{"compound": "surface product of Ru(tmm)(CO)3 + O-H* → O-Ru(CO)3(tmm·H)* on a-Al2O3 with 7.2 OH sites per square nanometer", "system": "reaction Ru(CO)3(tmm·H)* + H2 → RuH(CO)3* + tmm·H2, 1.11 nm² cell, gas at 10 Pa", "method": "transition-state theory on rev-vdW-DF2//r²SCAN+rVV10", "remark": "not checked against measurements; one patch of a glass that a learned potential made; the precursor's own reaction is doubtful; the slab has a lower form", "log10 of the rate constant from the adsorbed state in s⁻¹ at 250 °C": -1.7}
{"compound": "bare molybdenum(110)", "system": "reaction Hf(NMe2)4 → Hf(NMe2)3* + NMe2* (Hf(NMe2)4 = tetrakis(dimethylamido)hafnium) at a full inhibitor layer of butanal (bound by butanal → C4H7O* + ½ H2; 5.9 per nm²), less one molecule per cell,, 1.54 nm² cell, gas at 10 Pa", "method": "transition-state theory on optB88-vdW//r²SCAN+rVV10", "remark": "not checked against measurements; from a constrained structure, not a true saddle; with estimated vibrations", "log10 of the rate constant from the adsorbed state in s⁻¹ at 250 °C": -39.8}
{"compound": "Cu2O(100) with a bridging OH density of 5.6 nm⁻², as a model of the native oxide on Cu", "system": "reaction Ru(dmpd)2 → C14H21Ru* + H* (by C-H scission; Ru(dmpd)2 = bis(2,4-dimethylpentadienyl)ruthenium), 1.43 nm² cell, gas at 10 Pa", "method": "transition-state theory on optB88-vdW//r²SCAN+rVV10", "remark": "r2SCAN+rVV10 missed its lab check on sticking probabilities; with estimated vibrations", "log10 of the rate constant from the adsorbed state in s⁻¹ at 250 °C": -0.6}
{"compound": "a-InGaZnO4 with an OH site density of 6.9 sites/nm²", "system": "reaction O-[C3H9Si]* + MoO2Cl2 → O-MoO2Cl* + [C3H9Si]Cl at a full inhibitor layer of (dimethylamino)trimethylsilane (bound by SiMe3(NMe2) + H* → SiC3H9* + C2H7N; 3.4 per nm²), less one molecule per cell,, 1.16 nm² cell, gas at 10 Pa", "method": "transition-state theory on ωB97M-V//r²SCAN+rVV10", "remark": "not checked against measurements; an unconfirmed saddle; one patch of a glass that a learned potential made; other bonds change too; the slab has a lower form; with estimated vibrations", "log10 of the rate constant from the adsorbed state in s⁻¹ at 400 °C": -1.2}